When the gas-phase reaction SnMe3(NEt2) → SnMe3(NHEt) + C2H4 is calculated with transition-state theory on ωB97M(2)//PBE0-D3(BJ) (remark: not checked against measurements), the common logarithm of the unimolecular rate coefficient in the high-pressure limit (s⁻¹), 200 °C is -14.8, the common logarithm of the unimolecular rate coefficient in the high-pressure limit (s⁻¹), 300 °C is -9.9 and the common logarithm of the unimolecular rate coefficient in the high-pressure limit (s⁻¹), 400 °C is -6.4.

When the gas-phase reaction ZrCl3(NMe2) → ZrHCl3 + MeN=CH2 is calculated with transition-state theory on r²SCAN-D4//PBE0-D3(BJ) (remark: not checked against measurements; the saddle lies below the separated products), the common logarithm of the unimolecular rate coefficient in the high-pressure limit (s⁻¹), 200 °C is -8.2, the common logarithm of the unimolecular rate coefficient in the high-pressure limit (s⁻¹), 300 °C is -4.0 and the common logarithm of the unimolecular rate coefficient in the high-pressure limit (s⁻¹), 400 °C is -1.4.